compound; symmetry; case; functional; result
Sr2La2CoRh; #12; 2 + 2 superlattice; DFT-PBEsol; DOS near E_F (about ±0.4 eV) 0.932 states/eV per atom
TaCoNiAl; #216; 1 + 1 superlattice; EAM (force field); elastic Debye temperature θ_D 213.4 K
SrMgNiPdSi2; #10; 1 + 1 superlattice; DFT-PBEsol; DOS near E_F (about ±0.4 eV) 0.443 states/eV per atom
BaLiAgGa; #10; 1 + 1 superlattice; SevenNet-l3i5 (machine-learned potential); average volume per atom 26.8 Å³/atom
MgZnO2; #123; 3 + 3 superlattice; PET-OMat-S (machine-learned potential); average volume per atom 9.9 Å³/atom
Ni3GaTe2; -; sheet; r2SCAN+rVV10; DOS near E_F (about ±0.2 eV) 0.570 states/eV per atom
Zr2Cu2SiGeP2; #115; 1 + 1 superlattice; WC; computed band gap E_g 0.00 eV
SrCaAgMg; #2; 2 + 2 superlattice; DFT-r2SCAN; computed band gap E_g 0.00 eV